Calculated properties

1. TiGeO4 in Cmmm, at 600 K: DFT-r2SCAN upper cut-off frequency enclosing 50% of the integrated spectral thermal conductivity κ(ω) 142 cm⁻¹, upper cut-off frequency enclosing 90% of the integrated spectral thermal conductivity κ(ω) 375 cm⁻¹